According to rev-vdW-DF2, In₂IBr in C2/m, monoclinic has a density of 4.566 g/cm³, a mean distance to the nearest neighbour of 2.861 Å, a lattice constant a of 10.85 Å, a lattice constant b of 5.508 Å, a lattice constant c of 11.47 Å and a β of the conventional cell of 112.2 °.

At the DFT-PBEsol level, SnZrO₃ in Amm2, orthorhombic shows a density of 6.017 g/cm³, a mean distance to the nearest neighbour of 2.040 Å, a lattice constant a of 4.038 Å, a lattice constant b of 5.874 Å, a lattice constant c of 6.002 Å and a mean distance from the Sn site to its 5 nearest neighbours of 2.464 Å.